Simulation summary

In2GaV3C3Ge3, 2D sheet | MS2 (remark: doubtful: it includes the strain energy of another functional's geometry) | E_mix (reference: InVCGe and GaVCGe sheets of the same type) -10.29 meV per atom
InGa2V3C3Ge3, 2D sheet | MACE-MPA-0 (machine-learned potential) (remark: doubtful: the cell and its end members may not have kept one structure) | E_mix (reference: InVCGe and GaVCGe sheets of the same type) -15.09 meV per atom